First-principles data

| crystal | space group | theory | result |
|---|---|---|---|
| PtHfGe | #62 | r²SCAN | average Bader volume of Hf 13.6 Å^3; average Bader volume of Pt 20.6 Å^3; average Bader volume of Ge 16.1 Å^3 |
| BaSr2Re2O9 | R-3m | r²SCAN | average Bader volume of Ba 19.6 Å^3; average Bader volume of Sr 16.3 Å^3; average Bader volume of Re 9.4 Å^3; average Bader volume of O 12.4 Å^3 |
| In5S4 | Pa-3 | r2SCAN+rVV10 | average Bader volume of In 23.8 Å^3; average Bader volume of S 30.4 Å^3 |
| YPd6Al | P4/mmm | r²SCAN | average Bader volume of Y 13.1 Å^3; average Bader volume of Pd 17.7 Å^3; average Bader volume of Al 7.6 Å^3 |
| IrRu<sub>2</sub>Sc<sub>3</sub> | #123 | r²SCAN | average Bader volume of Sc 9.8 Å^3; average Bader volume of Ru 22.3 Å^3; average Bader volume of Ir 24.0 Å^3 |
| TiScN | #62 | r²SCAN | average Bader volume of Sc 11.8 Å^3; average Bader volume of Ti 17.8 Å^3; average Bader volume of N 13.2 Å^3 |
| Ca5(AsO4)3(O2) | P63/m | r²SCAN | average Bader volume of Ca 12.1 Å^3; average Bader volume of As 7.7 Å^3; average Bader volume of O 14.7 Å^3 |
| NiWB | #62 | r²SCAN | average Bader volume of W 12.6 Å^3; average Bader volume of Ni 9.6 Å^3; average Bader volume of B 8.4 Å^3 |